Q: What does r2SCAN give for Ge1 Ho1 Pd2 (Pnma, #62)?
A: The ρ is 10.41 g/cm3, the signed distance to the hull of all other phases (positive above) is -8 meV per atom and the DOS(EF) is 0.30 per eV per atom.

Q: What does r2SCAN+rVV10 give for Au1 F6 Li1 (R-3, #148)?
A: The ρ is 5.68 g/cm3, the signed distance to the hull of all other phases (positive above) is -127 meV per atom and the E_coh per atom is 3.01 eV per atom.

Q: What does r2SCAN give for Au4 Cs1 Sb12 (Im-3, #204)?
A: The ρ is 8.17 g/cm3, the signed distance to the hull of all other phases (positive above) is 46 meV per atom, the E_coh per atom is 2.71 eV per atom and the DOS(EF) is 0.26 per eV per atom.

Q: What does r2SCAN give for B4 Re1 U1 (R-3m, #166)?
A: The ρ is 13.07 g/cm3, the E_coh per atom is 6.72 eV per atom and the DOS(EF) is 0.40 per eV per atom.

Q: What does optB88-vdW give for S2 Ta1 (P-6c2, #188)?
A: The ρ is 6.63 g/cm3, the signed distance to the hull of all other phases (positive above) is 13 meV per atom and the DOS(EF) is 0.79 per eV per atom.
Experimentally, S2 Ta1 (phase not stated) has a density of 6.86 g/cm³.

Q: What does r2SCAN give for In1 N3 Zr4 (P63/mmc, #194)?
A: The ρ is 7.36 g/cm3, the signed distance to the hull of all other phases (positive above) is -3 meV per atom, the E_coh per atom is 6.53 eV per atom and the DOS(EF) is 0.25 per eV per atom.

Q: What does LDA give for AcSnGe (Cmcm)?
A: The ρ is 8.24 g/cm3 and the DOS(EF) is 0.67 per eV per atom.

Q: What does r2SCAN give for B5 Bi1 Sc3 (P-6m2, #187)?
A: The ρ is 5.57 g/cm3, the signed distance to the hull of all other phases (positive above) is 74 meV per atom, the E_coh per atom is 5.81 eV per atom and the DOS(EF) is 0.34 per eV per atom.

Q: What does r2SCAN+rVV10 give for Bi1 Pd4 Pt5 (I4/mmm, #139)?
A: The ρ is 16.97 g/cm3, the signed distance to the hull of all other phases (positive above) is 11 meV per atom, the E_coh per atom is 5.20 eV per atom and the DOS(EF) is 0.96 per eV per atom.

Q: What does r2SCAN+U give for As2 Bi14 Mg3 Ni5 O48 (P2, #3)?
A: The ρ is 7.94 g/cm3 and the signed distance to the hull of all other phases (positive above) is 49 meV per atom.

Task: estimate the r2SCAN result for Al1 Be1 Fe1 Nb1 (F-43m, #216).
Answer: ρ 6.17 g/cm3, signed distance to the hull of all other phases (positive above) 106 meV per atom and E_coh per atom 4.83 eV per atom

Q: What does r2SCAN give for Mg3(BO3)2 (Pnnm)?
A: The ρ is 3.12 g/cm3, the signed distance to the hull of all other phases (positive above) is -10 meV per atom and the E_coh per atom is 6.01 eV per atom.
Experiment gives it a density of 3.099 g/cm³ (kotoite, calculated from X-ray cell).

Q: What does r2SCAN+U give for Mg4InV3P16O48 (P-1)?
A: The ρ is 3.03 g/cm3 and the signed distance to the hull of all other phases (positive above) is 38 meV per atom.

Task: estimate the r2SCAN+rVV10 result for α-La2S3.
Answer: ρ 4.98 g/cm3, signed distance to the hull of all other phases (positive above) -77 meV per atom and E_coh per atom 6.08 eV per atom
As measured, it has a density of 4.93 g/cm³ (type A). As measured, La2S3 (phase not stated) has a cohesive energy of 683.6 kcal/mol.

Task: estimate the r2SCAN result for Re3 Ta1 Zr2 (R-3m, #166).
Answer: ρ 14.14 g/cm3, signed distance to the hull of all other phases (positive above) 13 meV per atom, E_coh per atom 7.39 eV per atom and DOS(EF) 0.63 per eV per atom

Task: estimate the r2SCAN+rVV10 result for Be1 Te1 (F-43m, #216).
Answer: ρ 5.06 g/cm3, signed distance to the hull of all other phases (positive above) -461 meV per atom and E_coh per atom 3.66 eV per atom
As measured, it has a density of 5.09 g/cm³ (zincblende, calculated density) and a cohesive energy of 661 kJ/mol, or 3.43 eV per atom (heats of formation).

Q: What does r2SCAN+rVV10 give for Ac1 Li6 Sb3 (R-3m, #166)?
A: The ρ is 4.88 g/cm3, the signed distance to the hull of all other phases (positive above) is 2 meV per atom and the E_coh per atom is 3.09 eV per atom.

Task: estimate the r2SCAN+rVV10 result for Be1 Cd3 Se4 (P-43m, #215).
Answer: ρ 5.47 g/cm3, signed distance to the hull of all other phases (positive above) 37 meV per atom and E_coh per atom 3.07 eV per atom

Task: estimate the r2SCAN result for Bi2 Ge2 O7 (Fd-3m, #227).
Answer: ρ 8.55 g/cm3, signed distance to the hull of all other phases (positive above) 99 meV per atom and E_coh per atom 4.46 eV per atom

Q: What does r2SCAN give for AlB2-type MnB2?
A: The ρ is 5.38 g/cm3, the signed distance to the hull of all other phases (positive above) is 3 meV per atom, the E_coh per atom is 5.54 eV per atom and the DOS(EF) is 0.08 per eV per atom.
In the lab, it shows a density of 5.3 g/cm³.

Q: What does r2SCAN give for Al3 Ca2 Hf2 O12 Y1 (I41/acd, #142)?
A: The ρ is 5.51 g/cm3, the signed distance to the hull of all other phases (positive above) is -14 meV per atom and the E_coh per atom is 6.88 eV per atom.

Task: estimate the r2SCAN result for Ge6 Mo5 Si6 Tc1 (P2/c, #13).
Answer: ρ 7.32 g/cm3, signed distance to the hull of all other phases (positive above) 18 meV per atom, E_coh per atom 5.07 eV per atom and DOS(EF) 0.12 per eV per atom

Task: estimate the r2SCAN+U result for Y2Cu2O5 (Pm).
Answer: ρ 5.10 g/cm3 and signed distance to the hull of all other phases (positive above) 91 meV per atom

Task: estimate the r2SCAN+rVV10 result for As3 Cs5 Cu1 Se12 Y9 (P321, #150).
Answer: ρ 4.94 g/cm3, signed distance to the hull of all other phases (positive above) 35 meV per atom and E_coh per atom 4.86 eV per atom